{"formula": "H-passivated Si(100)-(2×1), each dimer atom bonded to one H", "case": "reaction Si-H* + SiHCl3 → Si-SiHCl2* + HCl (ligand exchange on a hydrogen-ended surface), 1.18 nm² cell", "xc": "r²SCAN+rVV10", "remark": "not checked against measurements", "adsorption energy before reaction (negative if bound) [eV]": -0.28, "reaction energy (from the separated reactants to the separated products) [eV]": 0.60, "reaction energy (from the separated reactants to the adsorbed products, before desorption) [eV]": 0.45, "desorption energy of the gaseous product [eV]": 0.15}
{"formula": "low-cristobalite SiO2(101) carrying 4.9 single silanol (≡Si–OH) sites per nm²", "case": "etch step (*NH)(*O)2SiF + HF(g) → (*NH)(*O)SiF2 + *OH (HF breaking the Si-O back bond; NH in place of one of the site's O neighbours), 1.63 nm² cell", "xc": "rev-vdW-DF2//r²SCAN+rVV10", "remark": "not checked against measurements", "adsorption energy before reaction (negative if bound) [eV]": -0.63, "reaction energy (from the separated reactants to the product) [eV]": 0.44, "reaction energy (from the separated reactants to the product, at the best site found) [eV]": -0.33}